Computed values

methylated amorphous SiO2 (a model of SiOCH), with 2.8 Si-CH3 and 1.4 OH per nm², reaction O-H* + Ru(cymene)(chd) → O-Ru(chd)(cymene·H)* (Ru(cymene)(chd) = (1,3-cyclohexadiene)(p-cymene)ruthenium) at a full inhibitor layer of (dimethylamino)trimethylsilane (bound by SiMe3(NMe2) + H* → SiC3H9* + C2H7N; 0.7 per nm²), 1.45 nm² cell | HSE06-D3(BJ)//r2SCAN+rVV10 (remark: not checked against measurements; an unconfirmed saddle; one patch of a glass that a learned potential made; the slab may have a lower form) | transition-state energy (relative to the separated reactants) 1.53 eV | activation barrier (from the adsorbed state) 2.43 eV | shift of the transition-state energy by the inhibitor (inhibited less uninhibited surface, each at its best site) 0.69 eV
indium zinc oxide (amorphous, 1 In per 2 Zn), In atom (neighbours O at 2.08, 2.09, 2.11, 2.17 and 2.20 Å; nearest metal Zn at 3.05 Å; 4.82 Å from the defect) at an O vacancy (charge +1; the missing O was bonded to 2 In and 2 Zn; nearest metals In at 2.0 Å, Zn at 2.3 Å, Zn at 2.5 Å, In at 2.7 Å and Zn at 3.2 Å) | LAK on r2SCAN geometries (remark: a learned potential made the glass; it may ionize in a larger cell; this form is never the stable one in HSE06) | net s spin on the atom (in its PAW sphere) 0.001 electrons | net p spin on the atom (in its PAW sphere) 0.001 electrons | net d spin on the atom (in its PAW sphere) 0.001 electrons
gas-phase reaction GaH2(OSiMe3) → GaH + SiMe3(OH) | r2SCAN-D4//PBE0-D3(BJ) (remark: not checked against measurements) | reaction enthalpy at 298 K 157.6 kJ/mol
ZnO (P63mc) at a doping level of 1.2×10²¹ cm⁻³ (2.78% substitution of Zn by Al), periodic array of neutral dopants, at the undoped r2SCAN lattice, no spin-orbit coupling | HSE06 on r2SCAN geometries (remark: not checked against measurements) | Fermi level above the conduction band edge 1.200 eV
θ-Al2O3, V_Al defect, charge +2, spin 3/2, on the Al site with 4 O at a mean 1.77 Å, about C1 symmetry, nucleus: O with 3 Al at 1.80 to 1.96 Å, 2.98 Å from the atom with the most spin | r2SCAN on HSE06 geometries (remark: a lower, rearranged state exists; the state is in doubt; the ground state is unsure) | quadrupole coupling eQVzz/h of ¹⁷O -6.16 MHz | net spin on the atom (in its Voronoi cell) 0.464 electrons
orthorhombic RuAl6 in No. 63, r2SCAN structure, axes b < a < c | r2SCAN meta-GGA | ballistic conductance per area (across the (111) plane) 0.317 ×10¹⁵ S/m²
individual Sb atom on the (110) surface of Mo | transition-state theory on r2SCAN+rVV10 (remark: this method missed its lab check on barriers) | rate per path of hopping in the easiest direction (25 °C) 72 s⁻¹ | rate per path of hopping in the easiest direction (100 °C) 9000 s⁻¹ | rate per path of hopping in the easiest direction (250 °C) 2.2e+06 s⁻¹ | rate per path of hopping in the easiest direction (400 °C) 4.6e+07 s⁻¹
interstitial N2 molecule in a-InGaO with In:Ga = 2:1, at a site beside a void where it rests at charge 0 as an N2 molecule, with N bonded to In at 2.58 Å, and N bonded to no metal, Fermi level at the conduction band minimum, against N2 gas | HSE06 hybrid DFT (remark: a learned potential made the glass; not checked against measurements; without dispersion; one site in one model; includes a lasting rearrangement of the glass) | formation energy (charge 0) 1.10 eV
gas-phase reaction Y(OtBu)3 + H2O → Y(OH)(OtBu)2 + tBuOH | ωB97M(2)//PBE0-D3(BJ) (remark: not checked against measurements) | reaction enthalpy at 298 K 9.1 kJ/mol
one carbon atom incorporated on the niobium sublattice of NbSi2 at 4.1 Å below the silicon-terminated (10-12) face, C relaxes off the site | BEEF-vdW on rescaled rev-vdW-DF2 geometries (remark: the same calculation in rev-vdW-DF2 missed its lab check on pure metals) | substitution energy (C taken from gaseous CH4 minus 2 H2, Nb returned to solid Nb) 7.10 eV
free-standing (110) slab of nonpolar orthorhombic (Pbcn) ZrO2 with 4 cation layers, indexed on a 5.0 × 5.6 × 5.2 Å cell, with 2 H2O taken up on each face per 39 Å² cell | r2SCAN+rVV10 (remark: not checked against measurements; the Pbcn crystal isn't quite a minimum; it may have no barrier to the lower form; sensitive to the arrangement of H; only metastable; the k-mesh can miss a band edge) | electron affinity (from the bulk band edge, mean of both faces) 1.85 eV
zinc-blende ZnSe in F-43m, Sb on Zn's site | HSE06 hybrid DFT | highest stable charge 2 e | lowest stable charge 0.00 e
alpha-GaN, Ge_N defect, in its lowest form at each charge | DD-r2SCAN (remark: not checked against measurements) | transition level above valence band (+1/0) 1.59 eV | pressure coefficient of the transition level's height above the valence band (+1/0) 2 meV/GPa | pressure coefficient of the transition level's depth below the conduction band (+1/0) 35 meV/GPa
amorphous HfO2 film surface with an areal OH density of 6.7/nm², reaction O-H* + HfCl4 → O-HfCl3* + HCl at a full inhibitor layer of pyrrole (bound by pyrrole + OH* → C4H4N* + H2O; 3.3 per nm²), less one molecule per cell,, 1.19 nm² cell | r2SCAN+rVV10 (remark: not checked against measurements; one patch of a glass that a learned potential made) | transition-state energy (relative to the separated reactants) -0.80 eV | activation barrier (from the adsorbed state) 1.45 eV | shift of the transition-state energy by the inhibitor (inhibited less uninhibited surface, each at its best site) 0.85 eV | reaction energy (from the separated reactants to the adsorbed products) -0.95 eV | reaction energy (from the separated reactants to the separated products) -0.74 eV
amorphous InGaZnO4 slab with 5.2 H adatoms per nm² on its originally bare surface, reaction 1/2 H2(g) → H(surface), 1.16 nm² cell | RPBE//r2SCAN+rVV10 (remark: not checked against measurements; a rebuilt layer, which a real surface needn't reach; one patch of a glass that a learned potential made) | mean reaction energy (from zero up to this coverage) -0.41 eV | mean reaction energy (from 3.4 per nm² up to this coverage) 0.17 eV
substitutional Hf on one Si site 5.1 Å below the Si-terminated PtSi(011) surface, axes b < a < c | BEEF-vdW on rescaled rev-vdW-DF2 geometries (remark: the same calculation in rev-vdW-DF2 missed its lab check on pure metals) | substitution energy (Hf taken from solid Hf, Si returned to solid Si) 0.21 eV
the reaction HCl* → Cl* + H* on Rh(111) precovered with 7.9 CO per nm², 1.01 nm² cell | optB88-vdW//rev-vdW-DF2 (remark: the same calculation in rev-vdW-DF2 missed its lab check on clean surfaces' barriers) | activation barrier from the adsorbed reactant 0.18 eV | reverse activation barrier from the separately adsorbed products 0.96 eV
c-BN, H_i defect, charge -1, C3v symmetry, atom: the defect's H, with 1 B as neighbours | r2SCAN meta-GGA | on-site force constant (stiffest axis, with all other atoms held) 24.7 eV/Å² | on-site force constant (middle axis, with all other atoms held) 13.1 eV/Å² | on-site force constant (softest axis, with all other atoms held) 13.0 eV/Å² | harmonic zero-point energy with H less that with D 113 meV
amorphous phase of In-Ga-Zn-O with 4:2:3 cation stoichiometry, Ga atom (neighbours O at 1.82, 1.85 and 1.92 Å; H at 1.60 Å; nearest metal Zn at 2.84 Å; 1.6 Å from the defect) at an O vacancy holding one H (charge -1; as H on metal; the missing O was bonded to 1 In, 1 Ga and 2 Zn; nearest metals Ga at 1.7 Å, Zn at 2.1 Å, In at 2.5 Å, Zn at 2.9 Å and Zn at 3.5 Å) | r2SCAN meta-GGA (remark: such values missed their lab check; a learned potential made the glass; it may ionize in a larger cell; metals trap two of the electrons, and in HSE06 such forms are almost never as stable as charge +1) | quadrupole coupling C_Q of ⁷¹Ga 22.7 MHz | field-gradient asymmetry η 0.62
the reaction CH2CNH* → CH2CN* + H* on Si-terminated IrSi(011) (axes b < a < c) | rev-vdW-DF2 | N-H distance in the transition state (breaking bond) 1.39 Å | magnitude of the transition state's imaginary frequency (rigid slab) 1444 cm-1 | net Bader charge on the adsorbate in the transition state -0.86 e | zero-point correction to the forward barrier -0.19 eV
single N-for-O substitution in an amorphous oxide with cation composition In:Ga:Zn = 3:2:1, at an O site originally bonded to Ga at 1.87 Å, Zn at 2.04 Å, Zn at 2.09 Å, In at 2.10 Å, Fermi level at the conduction band minimum, against ½N2 and ½O2 | HISS (remark: a learned potential made the glass; not checked against measurements, and a related check on crystals missed; a single hole may be bound too weakly; one site in one model) | formation energy (charge 0) 5.28 eV
the reaction SiBr3N(CH3)2* → N(CH3)2* + SiBr3* on Si-terminated C54-TiSi2(111) | optB88-vdW//rev-vdW-DF2 (remark: the same calculation in rev-vdW-DF2 missed its lab check; a lower path, on which other bonds change too, may exist; only an estimate, as no saddle converged; further bonds break past the saddle) | activation barrier from the adsorbed reactant 1.06 eV | energy of the transition state relative to the gas-phase reactant 0.20 eV
wurtzite Al0.75Sc0.25N with P on 8.33% of the anion sites, stress-free, one quasi-random Al36Sc12P4N44 cell | r2SCAN+rVV10 (remark: this method missed its lab check) | electromechanical coupling kt² 13.4 %
model native oxide of Cu: Cu2O(100), bridging OH coverage 5.6 per nm², reaction [C4H9S]* + Ru(tmm)(CO)3 → [C4H9S]Ru(tmm)(CO)2* + CO (Ru(tmm)(CO)3 = tricarbonyl(trimethylenemethane)ruthenium) at a full inhibitor layer of butanethiol (bound by BuSH + OH* → C4H9S* + H2O; 5.6 per nm²), 1.43 nm² cell, gas at 10 Pa | transition-state theory on rev-vdW-DF2//r2SCAN+rVV10 (remark: not checked against measurements; from a constrained structure, not a true saddle; with estimated vibrations) | Arrhenius activation energy of the reaction from the adsorbed state (250 °C) 6.47 eV | log10 of the rate constant of the reaction from the adsorbed state in s⁻¹ (250 °C) -49.4 | log10 of the reaction probability per collision (250 °C) -65.0
Si dangling bond back-bonded to two O atoms and one Si atom near the SiO2/Si0.75Ge0.25(110) interface (Si0.75Ge0.25 strained to Si), 1.4 Å into the amorphous SiO2 from interface 1, total charge 0, reaction: Si• + H2O → Si-OH + H | r2SCAN+rVV10 (remark: one path at one site in one model; the released atom ends up bonded, not free; an end point may not be fully relaxed; more than one step, with one saddle converged; the path dips below its start; not checked against measurements) | forward barrier 0.40 eV
hexagonal CdSe, H_Se defect, with the pure elements as reservoirs | rev-vdW-DF2 with HSE06 band edges (remark: not checked against measurements) | formation energy with Fermi level in mid gap 2.08 eV | most stable charge with Fermi level in mid gap 1 e
the gas-phase dissociative electron attachment e⁻ + InMe2(GeH3) → InMe2⁻ + GeH3 | B2GP-PLYP-D3(BJ)//ωB97X-D3(BJ) (remark: not checked against measurements) | thermochemical threshold energy at 0 K 1.44 eV
Mn-for-Mo substitution in a freestanding 2H-phase MoSe2 monolayer | r2SCAN+rVV10 + spin-orbit coupling (remark: such values missed their lab check) | transition level above valence band (+1/0) 0.29 eV | transition level below conduction band (+1/0) 1.17 eV | transition level relative to the vacuum level (+1/0) -5.19 eV | transition level above valence band (0/-1) 1.10 eV | transition level below conduction band (0/-1) 0.37 eV | transition level relative to the vacuum level (0/-1) -4.38 eV
defect-pyrochlore-type SrZrO3, stress-free | r2SCAN+rVV10 (remark: not checked against measurements; the defect-pyrochlore cell's phonons weren't tested) | energy relative to the perovskite phase 1620.4 meV per formula unit
amorphous MoO3 with 4.1 × 10¹⁴ OH/cm² (model of Mo native oxide), reaction RuO4 → RuO4 (which only trades O with the surface, and is left with no bond to it), 1.46 nm² cell, gas at 10 Pa | transition-state theory on ωB97M-V//r2SCAN+rVV10 (remark: r2SCAN+rVV10 missed its lab check on sticking probabilities; a product has no bond to the surface, and might desorb; an upper limit; from a constrained structure, not a true saddle; one patch of a glass that a learned potential made; the product can fall back, so it assumes a further step that takes 1 s; with estimated vibrations) | log10 of the net rate per site in s⁻¹, ignoring competing reactions (150 °C) -11.0 | log10 of the net rate per site in s⁻¹, ignoring competing reactions (250 °C) -8.6 | log10 of the net rate per site in s⁻¹, ignoring competing reactions (350 °C) -8.1 | log10 of the net rate per site in s⁻¹, ignoring competing reactions (450 °C) -8.5
Cu single atom + V_Se(top) in free-standing 1T-HfSe2 monolayer | rev-vdW-DF2 on r2SCAN+rVV10 geometries (remark: not checked against measurements) | barrier to pass through the sheet from where it lands (from above) 1.04 eV | barrier to pass through the sheet from where it lands (from below) 0.37 eV
NH2* → NH* + H* on Al/Ir-terminated IrAl(110) | r2SCAN+rVV10//rev-vdW-DF2 (remark: not checked against measurements) | reaction energy (each species adsorbed separately) -0.26 eV